DFT results

Task: estimate the r²SCAN result for Zn2Ti3N2 (P-3m1, #164).
Answer: G 86 GPa and tensile modulus 218 GPa

Task: estimate the r²SCAN result for Ti3Pr2O9 (C2, #5).
Answer: G 91 GPa and tensile modulus 237 GPa